| crystal | system | method | remark | activation barrier (from the adsorbed state) [eV] | transition-state energy (relative to the separated reactants) [eV] | reverse barrier [eV] | overall barrier (largest rise from any state to a later one) [eV] |
|---|---|---|---|---|---|---|---|
| bare α-quartz SiO2(0001) closed by siloxane bridges | etch step (*O)2SiF2 + HCl(g) → (*O)SiClF2 + *OH (HCl breaking the Si-O back bond; once the site has reacted with 2 HF), 1.44 nm² surface cell | rev-vdW-DF2//r2SCAN+rVV10 | r2SCAN+rVV10 missed its lab check on barriers | 1.12 | 0.91 | 0.74 | 1.12 |